{"formula": "NiF4", "sg": "P-1", "case": "O substituting for F (3-fold site), 1 in 28", "xc": "DFT-HSE06", "remark": "doubtful", "calculated largest gap near EF [eV]": 2.879}
{"formula": "Ni6SiS2", "sg": "I4mm, no. 107", "case": "point defect Al_Si, 1 out of 4", "xc": "DFT-r2SCAN", "cell parameter a [Å]": 3.486, "c lattice constant [Å]": 17.76, "average distance from the dopant site to its 12 nearest neighbors [Å]": 2.491, "relative variation of the volume per atom [%]": 0.476}
{"formula": "LaCaSi2(001)", "sg": "Cmcm, no. 63", "case": "9.8-Å-thick slab", "xc": "DFT-HSE06", "calculated Eg [eV]": 0.00}
{"formula": "Fe2GeO5(001)", "sg": "Cmcm, no. 63", "case": "14.2-Å-thick slab", "xc": "DFT-r2SCAN", "electron affinity (EA) [eV]": 6.37}
{"formula": "HfGeSe4", "sg": "I41/a, no. 88", "xc": "DFT-HSE06", "remark": "doubtful: it includes the strain energy of another functional's geometry", "enthalpy of formation [eV per atom]": -0.69}
{"formula": "ZnCd5S6", "sg": "Pm, no. 6", "case": "point defect Cd_i^0, pure-element reservoirs, 24-atom supercell", "xc": "vdW-DF3-opt2", "remark": "doubtful: it includes the strain energy of another functional's geometry", "E_form [eV]": 2.61}
{"formula": "Sr2AuBi", "sg": "P4/mmm", "case": "neutral Au vacancy, 32-atom cell", "xc": "rev-vdW-DF2", "average DOS within approximately ±0.4 eV of the Fermi level [states/eV per atom]": 0.347}
{"formula": "Rh4TiMg3", "sg": "P4/mmm, no. 123", "xc": "DFT-PBEsol", "average DOS within approximately ±0.4 eV of the Fermi level [states/eV per atom]": 0.408}
{"formula": "Hf2VSe4S2", "sg": "C2/m, no. 12", "xc": "DFT-HSE06", "remark": "doubtful: it includes the strain energy of another functional's geometry", "enthalpy of formation [eV per atom]": -1.34}
{"formula": "SnAu2Ba", "sg": "P63/mmc, no. 194", "xc": "DFT-PBEsol", "enthalpy of formation [eV per atom]": -0.56}
{"formula": "SrPd2Au4", "sg": "I4/mmm", "case": "(100) surface, 3.5 Å film", "xc": "DFT-r2SCAN", "average DOS within approximately ±0.2 eV of the Fermi level [states/eV per atom]": 0.607}
{"formula": "TiClI2", "sg": "Cmcm, no. 63", "case": "point defect V_I^0, simulation box of 32 atoms", "xc": "rVV10", "average DOS within approximately ±0.4 eV of the Fermi level [states/eV per atom]": 0.829, "spin polarization near EF [%]": 17.31, "total magnetization of the cell [Bohr magnetons]": 1.079, "maximum spin magnetic moment on a single atom [Bohr magnetons]": 0.197}
{"formula": "Ni8Pt", "sg": "I4/mmm, no. 139", "xc": "DFT-r2SCAN", "average DOS within approximately ±0.2 eV of the Fermi level [states/eV per atom]": 1.240, "spin polarization near EF [%]": -77.07, "maximum spin magnetic moment on a single atom [Bohr magnetons]": 0.846}
{"formula": "SrAgGa6", "sg": "P4/mmm", "xc": "DFT-PBEsol", "cell volume per atom [A^3/atom]": 19.9}
{"formula": "ZrTi2N3", "sg": "P-3m1", "case": "C substituting for N (site 4 of 4), 1 in 24", "xc": "r²SCAN+D3(BJ)", "average DOS within approximately ±0.4 eV of the Fermi level [states/eV per atom]": 0.375}
{"formula": "Rh5Fe4Mg(110)", "sg": "P4/mmm, no. 123", "case": "4.2-Å-thick slab", "xc": "DFT-PBEsol", "average DOS within approximately ±0.2 eV of the Fermi level [states/eV per atom]": 0.865, "spin polarization near EF [%]": -16.73, "maximum spin magnetic moment on a single atom [Bohr magnetons]": 3.232}
{"formula": "ordered Cd0.75Hg0.25Se(010)", "sg": "Pmc21, no. 26", "case": "14.9-Å-thick slab", "xc": "DFT-HSE06", "electron affinity (EA) [eV]": 4.61}
{"formula": "GdOCl", "sg": "P4/nmm", "xc": "PBEsol+D3(BJ)+U", "magnetization M [Bohr magnetons per atom]": 2.33}
{"formula": "B1 HfC", "case": "point defect Li_Hf, 1 out of 16", "xc": "DFT-PBEsol", "substitution energy E_sub [eV]": 6.10}
{"formula": "ordered Hg0.5Zn0.5Se0.5Te0.5(100)", "sg": "Pmn21, no. 31", "case": "4.3-Å-thick slab", "xc": "DFT-r2SCAN", "surface energy γ [J/m2]": 0.18}
{"formula": "Pd3PtTe8(10-10)", "sg": "P-3m1, no. 164", "case": "10.5-Å-thick slab", "xc": "DFT-HSE06", "remark": "doubtful: this k-mesh is coarse for a metal", "workfunction [eV]": 4.99}
{"formula": "Co8Si", "sg": "I4/mmm, no. 139", "xc": "SevenNet-0 (machine-learned potential)", "lowest zone-center optical phonon frequency (negative if imaginary) [1/cm]": 133.4}
{"formula": "SrGeV2O8", "sg": "C2/m, no. 12", "xc": "DFT-PBEsol", "cell volume per atom [A^3/atom]": 13.7}
{"formula": "Sn2Cu3Pd4", "sg": "C2/m, no. 12", "xc": "mBEEF", "calculated Eg [eV]": 0.00}
{"formula": "In4GaAsSb4", "sg": "R3m", "xc": "DFT-r2SCAN", "calculated Eg [eV]": 0.00}
{"formula": "Al4Ta7ZrC4", "sg": "Cm, no. 8", "xc": "DFT-HSE06", "remark": "doubtful: it includes the strain energy of another functional's geometry", "enthalpy of formation [eV per atom]": -0.69}
{"formula": "AlZnCuPd(110)", "sg": "P4mm, no. 99", "case": "8.6-Å-thick slab", "xc": "TASK", "average DOS within approximately ±0.2 eV of the Fermi level [states/eV per atom]": 0.296}
{"formula": "RhIrMoW", "sg": "Pmmm, no. 47", "xc": "DFT-r2SCAN", "average DOS within approximately ±0.4 eV of the Fermi level [states/eV per atom]": 0.515}
{"formula": "CoTa5", "sg": "Cmmm, no. 65", "xc": "EAM (force field)", "lowest zone-center optical phonon frequency (negative if imaginary) [1/cm]": 36.57}
{"formula": "Pt3Co", "sg": "I4/mmm, no. 139", "case": "point defect Fe_Co, 1 out of 8", "xc": "DFT-PBEsol", "cell parameter a [Å]": 3.827, "c lattice constant [Å]": 7.704, "average distance from the dopant site to its 12 nearest neighbors [Å]": 2.714, "relative variation of the volume per atom [%]": 0.229}
{"formula": "ordered CdS0.5Se0.5(100)", "sg": "Pmmn, no. 59", "case": "5.8-Å-thick slab", "xc": "DFT-HSE06", "remark": "doubtful: it includes the strain energy of another functional's geometry", "surface energy γ [J/m2]": 0.73}
{"formula": "BiBaBO4(001)", "sg": "C2/m, no. 12", "case": "12.8-Å-thick slab", "xc": "DFT-PBEsol", "surface energy γ [J/m2]": 0.21}